DFT results

Q: What does DFT-r2SCAN give for monoclinic GeHfO$_5$Sr (C2/c)?
A: The elastic stiffness constant C$_{44}$ is 35.0 GPa, the elastic stiffness constant C$_{55}$ is 83.3 GPa, the elastic stiffness constant C$_{66}$ is 47.5 GPa, the elastic stiffness constant C$_{15}$ is 47.9 GPa, the elastic stiffness constant C$_{25}$ is 6.1 GPa and the elastic stiffness constant C$_{35}$ is -18.7 GPa.